First-principles data

crystal, symmetry, system, functional, result
Cl9Rb3Sc2, R-3c, -, r²SCAN+rVV10, "u_rms,∥c(Rb, 298 K) 0.199 angstrom; root-mean-square displacement of rubidium perpendicular to the c axis at 298 K 0.173 angstrom; u_rms,∥c(Sc, 298 K) 0.150 angstrom; root-mean-square displacement of scandium perpendicular to the c axis at 298 K 0.123 angstrom; u_rms,∥c(Cl, 298 K) 0.174 angstrom; root-mean-square displacement of chlorine perpendicular to the c axis at 298 K 0.156 angstrom"
B3O9ScSr3, R-3, calculated at 300 K, DFT-r2SCAN, wavenumber below which vibrational modes carry 50% of the heat current 57 cm⁻¹; wavenumber below which vibrational modes carry 90% of the heat current 225 cm⁻¹